First-principles data

[rev-vdW-DF2] GeBi2Sb2Se7 [P-3m1]: volume per atom = 27.1 Å³ per atom
[PBE+U] K2Fe3Ge5O14 [P-1]: volume per atom = 13.9 Å³ per atom
[GFN1-xTB (tight binding)] Ga3Al2PAs4 [R3m], +2% uniaxial strain along [0001]: volume per atom = 23.0 Å³ per atom
[PBE+U] Cr5Tl7O12 [C2/m]: volume per atom = 16.2 Å³ per atom